Calculated properties

GaNiRh2 in P4/mmm
functional: r2SCAN
μ_0M: 0.42 T
degree of spin polarisation at the Fermi energy: -50 %